compound	symmetry	case	functional	remark	result
MgC5P2H16O9Cl2	P-1	neutral V_O (site 1 of 9), 70 atoms per supercell	r²SCAN+D3(BJ)	-	calculated largest energy gap near the Fermi level 5.015 eV; calculated occupied-unoccupied gap 5.015 eV
HfSn3O8	P2	neutral H_i, 24-atom supercell, elemental reference states	r²SCAN+D3(BJ)	-	defect formation enthalpy ΔHf 1.60 eV
KRhSe2	R-3m	Ca substituting for K, 1 in 7	r2SCAN meta-GGA	-	lattice constant a 3.881 Å; cell parameter along the c axis 20.65 Å; mean distance between the dopant and its 6 nearest neighbours 3.088 Å; ΔV/V (per-atom volumes) -1.853 %
TiCo2Al	-	thin film exposing the (100) face, slab thickness of about 9 Å, indexed in the ordered cell, Al atoms nearest the surface replaced with Ga	r2SCAN meta-GGA	doubtful	spin polarization near EF -34.32 %; largest atomic spin magnetic moment 1.403 μB
Ti4Ir3	-	thin film exposing the (10-10) face, ~13 Å thick	HSE06 hybrid DFT	doubtful: the average over energy may be far from the value at the Fermi level itself, and can even change the other way	D(E) averaged from about 0.2 eV below to about 0.2 eV above EF 0.389 states/eV per atom
CoNi5(110) surface	P4/mmm	6.9 Å slab	DFT (PBEsol)	-	magnetic moment 0.82 μ_B/atom
Ca3Pd2	P4/mbm	neutral V_Ca (4-fold site), 30 atoms per supercell	r2SCAN meta-GGA	-	mean radial displacement of the defect's first coordination shell (positive outward) 0.193 Å; largest atomic shift in the host crystal 0.199 Å
V3Mo	Cmcm	-	DFT (PBEsol)	-	incompressibility 218 GPa